{"formula": "Ba2IrO6Ta", "sg": "Fm-3m, cubic", "case": "gap: HSE06, wavelength: 589, thickness: 500", "xc": "r2SCAN with independent particles and HSE06's gap", "spread of the onset of absorption between polarisations [eV]": 0.00, "absorption coefficient at 589 nm [per μm]": 0.00, "electronic permittivity by independent particles": 5.22, "Abbe number": 22.7}
{"formula": "NaVO2(OH)2", "sg": "Fdd2", "case": "gap: HSE06, wavelength: 589, thickness: 500", "xc": "r2SCAN with independent particles and HSE06's gap", "spread of the onset of absorption between polarisations [eV]": 0.35, "absorption coefficient at 589 nm [per μm]": 0.00, "limiting solar efficiency of a film 500 nm thick [%]": 0.0, "electronic permittivity by independent particles": 3.17, "Abbe number": 31.0}
{"formula": "KLaBe4N4", "sg": "P4/nbm", "case": "gap: HSE06, wavelength: 589, thickness: 500", "xc": "r2SCAN with independent particles and HSE06's gap", "spread of the onset of absorption between polarisations [eV]": 0.25, "absorption coefficient at 589 nm [per μm]": 0.00, "limiting solar efficiency of a film 500 nm thick [%]": 1.2, "electronic permittivity by independent particles": 4.42, "Abbe number": 19.9}
{"formula": "CrVO4-type indium phosphate", "sg": "Cmcm, orthorhombic", "case": "gap: HSE06, wavelength: 589, thickness: 500", "xc": "r2SCAN with independent particles and HSE06's gap", "spread of the onset of absorption between polarisations [eV]": 0.55, "absorption coefficient at 589 nm [per μm]": 0.00, "electronic permittivity by independent particles": 2.91, "Abbe number": 63.0}
{"formula": "BN3Sr3", "sg": "P4/mmm, tetragonal", "case": "gap: HSE06, wavelength: 589, thickness: 500", "xc": "r2SCAN with independent particles and HSE06's gap", "spread of the onset of absorption between polarisations [eV]": 0.31, "absorption coefficient at 589 nm [per μm]": 2.34, "limiting solar efficiency of a film 500 nm thick [%]": 17.7, "electronic permittivity by independent particles": 5.00}
{"formula": "Al3BC3", "sg": "P63/mmc, hexagonal", "case": "gap: HSE06, wavelength: 589, thickness: 500", "xc": "r2SCAN with independent particles and HSE06's gap", "spread of the onset of absorption between polarisations [eV]": 0.44, "absorption coefficient at 589 nm [per μm]": 0.00, "limiting solar efficiency of a film 500 nm thick [%]": 0.5, "electronic permittivity by independent particles": 5.91, "Abbe number": 19.5}